orthorhombic Bi2OSe2 (Ibam, no. 72) / r²SCAN+rVV10 / ΔE_f -0.68 eV atom⁻¹
trigonal Na2Al2O(BO3)2 (P-31c, no. 163) / r2SCAN / ΔE_f -2.77 eV atom⁻¹
hexagonal Al7C3N3 (P63mc, no. 186) / r2SCAN / ΔE_f -0.76 eV atom⁻¹
Ta3Sn (Pm-3n) / r2SCAN / ΔE_f -0.08 eV atom⁻¹
rhombohedral CaZr(BO3)2 (R-3, no. 148) / r2SCAN / ΔE_f -3.17 eV atom⁻¹
orthorhombic BaAg2TiS4 (I222, no. 23) / r2SCAN / ΔE_f -1.26 eV atom⁻¹
Zr2CS MAX phase / r2SCAN / ΔE_f -1.55 eV atom⁻¹
tetragonal FeVSbO6 (P42nm, no. 102) / r²SCAN+U / ΔE_f -1.96 eV atom⁻¹
YbNi2P2 (I4/mmm) / r2SCAN / ΔE_f -1.04 eV atom⁻¹
RbScS2 (R-3m) / r2SCAN / ΔE_f -1.99 eV atom⁻¹
beta-WP2 / r2SCAN / ΔE_f -0.41 eV atom⁻¹
rhombohedral CdAl4As4S (R3m, no. 160) / r2SCAN / ΔE_f -0.68 eV atom⁻¹
KSbP2S6 (P21) / r2SCAN / ΔE_f -0.58 eV atom⁻¹
Rb3KRe2O9 (P63/mmc) / r2SCAN / ΔE_f -2.01 eV atom⁻¹
tetragonal BaCu4TiO(PO4)4 (P4212, no. 90) / r2SCAN / ΔE_f -2.20 eV atom⁻¹
tetragonal Cu2HgSiSe4 (I-42m, no. 121) / r2SCAN / ΔE_f -0.35 eV atom⁻¹
triclinic AgSO4·H2O (P-1, no. 2) / r2SCAN / ΔE_f -1.04 eV atom⁻¹
K2NiF4-type Sr2FeO4 / r2SCAN / ΔE_f -2.53 eV atom⁻¹
monoclinic Ba3CoO4 (C2/c, no. 15) / r²SCAN+U / ΔE_f -2.47 eV atom⁻¹
rhombohedral ordered Cd0.8Zn0.2S (R3m, no. 160) / r2SCAN / ΔE_f -0.82 eV atom⁻¹
orthorhombic ZnSn2O5 (Cmcm, no. 63) / r2SCAN / ΔE_f -1.73 eV atom⁻¹
monoclinic NaCaSiO3(OH) (P21, no. 4) / r2SCAN / ΔE_f -2.63 eV atom⁻¹
YAsSe (Pnma) / r2SCAN / ΔE_f -1.66 eV atom⁻¹
Tl2TiF6 (P-3m1) / r2SCAN / ΔE_f -3.00 eV atom⁻¹